LaInO3 (lanthanum indium oxide) (P63/mmc, #194)
functional: GW (G0W0 from r2SCAN)
calculated band gap Eg: 4.0 eV

Li2CuBr2Cl (Cmc21, #36)
functional: hybrid DFT (HSE06)
calculated band gap Eg: 4.1 eV